Calculated properties

a lone W adatom on 3% biaxially compressed Cu(110) was studied in transition-state theory on PBEsol with r²SCAN+rVV10's prefactor (remark: not checked against measurements; the adatom is metastable, as it's lower once it enters or rearranges the surface; the adatom is partly embedded, or the surface buckles under it), where its rate per path of hopping in the second easiest direction (25 °C) equals 3.1e-32 s⁻¹, its rate per path of hopping in the second easiest direction (100 °C) equals 2.5e-23 s⁻¹, its rate per path of hopping in the second easiest direction (250 °C) equals 3.6e-13 s⁻¹ and its rate per path of hopping in the second easiest direction (400 °C) equals 1.5e-07 s⁻¹. Within LAK on r²SCAN geometries, an O atom (bonded to 1 Ga and 2 Zn; 3.31 Å from the defect) at an O vacancy (charge 0; the missing O was bonded to 4 Zn; nearest metals Zn at 1.8 Å, Zn at 1.8 Å, Zn at 1.9 Å, Zn at 3.0 Å and Ga at 3.3 Å) in a-Ga-Zn-O (cation ratio Ga:Zn = 1:1) (remark: such values missed their lab check; a learned potential made the glass; the sign means little, as η is near 1) is found to have a quadrupole coupling C_Q of ¹⁷O of -3.37 MHz. A Ni dopant on a Si site in 3C-carborundum (F4̄3m, no. 216) (3C polytype, charge +1, spin 1/2, about C3v symmetry, nucleus: C with 3 Si at 1.89 to 1.91 Å and 1 Ni at 1.93 Å, 1.93 Å from the atom with the most spin, mean of 3 alike) was studied in DD-PBE0 on HSE06 geometries, where its isotropic ¹³C hyperfine coupling a equals 3.66 MHz, its axial ¹³C hyperfine coupling b (A∥ = a + 2b) equals -3.89 MHz and its net spin on the atom (in its Voronoi cell) equals 0.020 electrons. a w-Al₀.₆₇Sc₀.₃₃N(0001) capacitor (Mo(110) electrodes, shorted, V = 0) (8 cation planes thick, ordered alloy with zigzag chains of the rarer cation, bcc Mo strained to fit the film, abrupt single-domain model, with Hf in place of all the outermost cations at its top interface, polarized toward the top interface, at the interface that the polarization points toward) was studied in r²SCAN+rVV10 (remark: not checked against measurements), where its areal density of contacts from the film's Hf to the electrode's Mo equals 42.2 per nm², its shortest length of contacts from the film's Hf to the electrode's Mo equals 2.71 Å and its mean length of contacts from the film's Hf to the electrode's Mo equals 3.27 Å. the reaction Rh(hfac)(CO)2* → Rh(CO)2* + hfac* on Rh(211) precovered with 1.1 hfac per nm² (1.78 nm² cell, hfac: hexafluoroacetylacetonate) was studied in optB88-vdW//rev-vdW-DF2 (remark: the same calculation in rev-vdW-DF2 missed its lab check on clean surfaces' barriers; DFT didn't follow the whole path), where its activation barrier from the adsorbed reactant equals 1.42 eV and its energy of the transition state relative to the gas-phase reactant equals -1.94 eV. A P dopant on a Si site adjacent to a B dopant on a Si site in disilicon dinitride oxide (Cmc2₁, no. 36) (charge -1, spin 1/2, about C1 symmetry, nucleus: P with 1 O at 1.65 Å and 3 N at 1.68 to 1.74 Å, part of the defect and with the most spin) was studied in PBEsol on HSE06 geometries (remark: this charge is never the stable one), where its net spin on the atom (in its Voronoi cell) equals 0.385 electrons. Ru(dmbd)(CO)3 adsorbed on Ru(0001) precovered with 3.8 CO per nm² (1.59 nm² cell, dmbd: 2,3-dimethylbutadiene) was studied in r²SCAN+rVV10//rev-vdW-DF2 (remark: the same calculation in rev-vdW-DF2 missed its lab check on clean surfaces; a ligand is bound by another atom than usual; an adsorbed state may be short-lived), where its adsorption energy (negative if bound) equals -4.54 eV. the reaction CO* → C* + O* on Al/Co-terminated CoAl(110) precovered with 6.6 AlCl per nm² (0.91 nm² cell) was studied in RPBE//rev-vdW-DF2 (remark: not checked against measurements), where its reaction energy (each species adsorbed separately) equals 1.03 eV. Within r²SCAN+rVV10//rev-vdW-DF2, the surface reaction SiH₄(ads) + I(ads) → SiH₃(ads) + HI(ads) on Mo(110) bearing 6.2 preadsorbed I per nm² (1.12 nm² cell) (remark: not checked against measurements; the layer rearranges into a higher form than its reference, and a lower one may exist; it may split as it lands; an adsorbed state may be short-lived) is found to have a reaction energy (each species adsorbed separately) of 1.24 eV. Se on O's site in monoclinic HfO2 (P21/c) (charge +1, spin 1/2, on the O site with 3 Hf at a mean 2.08 Å, about C1 symmetry, nucleus: Hf with 6 O at 2.04 to 2.27 Å and 1 Se at 2.52 Å, 2.52 Å from the atom with the most spin) was studied in DD-PBE0 on HSE06 geometries (remark: this charge is never the stable one; the isotropic part lacks core polarization), where its isotropic ¹⁷⁷Hf hyperfine coupling a equals 25.3 MHz and its axial ¹⁷⁷Hf hyperfine coupling b (A∥ = a + 2b) equals 4.95 MHz. gaseous CoCp(CO)(thf) (name: carbonyl(cyclopentadienyl)(tetrahydrofuran)cobalt) was studied in binary-encounter-Bethe (BEB) theory on Hartree-Fock orbitals with an ωB97M-V threshold (remark: not checked against measurements; its ionization threshold is unsure; a ground state's spin is unsure), where its total electron-impact ionization cross section at 8 eV equals 0.385 Å², its total electron-impact ionization cross section at 10 eV equals 1.28 Å², its total electron-impact ionization cross section at 12 eV equals 2.22 Å², its total electron-impact ionization cross section at 15 eV equals 3.95 Å², its total electron-impact ionization cross section at 20 eV equals 8.56 Å² and its total electron-impact ionization cross section at 30 eV equals 16.6 Å². the metathesis reaction ZrF₄ + TiCl₄ → ZrClF₃ + TiCl₃F in the gas phase was studied in collision-limit rate theory on PBE0-D3(BJ)//ωB97X-D3(BJ) (remark: not checked against measurements; no saddle was found, and the real rate may be far lower), where its log10 of an upper bound on the rate constant in cm³ molecule⁻¹ s⁻¹ (100 °C, high-pressure limit) equals -9.6, its log10 of an upper bound on the rate constant in cm³ molecule⁻¹ s⁻¹ (200 °C, high-pressure limit) equals -9.6, its log10 of an upper bound on the rate constant in cm³ molecule⁻¹ s⁻¹ (300 °C, high-pressure limit) equals -9.6 and its log10 of an upper bound on the rate constant in cm³ molecule⁻¹ s⁻¹ (400 °C, high-pressure limit) equals -9.5. A C atom (in C4H10GaO3; bonded to 3 H and C) of the adsorbed product of the step O-GaEt2* + O3 → O-GaEt(CH2CH2-OOOH)* (earlier: GaEt3 binds at O-H and loses Et as C2H6) on α-cristobalite SiO2(101) with 4.9 single silanols per nm² (coverage 0.61 per nm²) was studied in r²SCAN ΔSCF on r²SCAN+rVV10 geometries (remark: its lab check passed, but had no case like this; the product may have lower forms), where its core-level C 1s binding energy (from the vacuum level of the adsorbate-free surface, calibrated to one measured line) equals 290.19 eV. Within HSE06 on r²SCAN geometries, an O atom (bonded to 1 In, 1 Ga and 2 Zn; 3.51 Å from the defect) at an O vacancy (charge 0; the missing O was bonded to 1 Ga and 3 Zn; nearest metals Ga at 1.4 Å, Zn at 1.7 Å, Zn at 1.8 Å, Zn at 2.5 Å and Zn at 3.5 Å) in amorphous In-Ga-Zn-O (In:Ga:Zn = 1:3:6) (remark: such values missed their lab check; a learned potential made the glass) is found to have a quadrupole coupling C_Q of ¹⁷O of 3.68 MHz. Within B2GP-PLYP-D3(BJ)//ωB97X-D3(BJ), the gas-phase dissociative ionization e⁻ + Hf(NMe2)3(NSi2H6) → Hf(NMe2)3 + NSi2H6⁺ (rearranged) + 2 e⁻ (remark: not checked against measurements) is found to have a thermochemical threshold energy at 0 K of 11.03 eV. Within HSE06 on r²SCAN geometries, an O atom (bonded to 2 Ga and 1 Zn; 2.61 Å from the defect) at an O vacancy holding one H (charge -1; as H on metal; the missing O was bonded to 2 Ga and 2 Zn; nearest metals Ga at 1.6 Å, Zn at 1.7 Å, Zn at 2.0 Å, Ga at 2.5 Å and Zn at 3.4 Å) in InGaZnO₄ (amorphous, quench rate = 3 K/ps) (remark: such values missed their lab check; a learned potential made the glass; it may ionize in a larger cell; metals trap two of the electrons, and in HSE06 such forms are almost never as stable as charge +1) is found to have a quadrupole coupling C_Q of ¹⁷O of 3.91 MHz.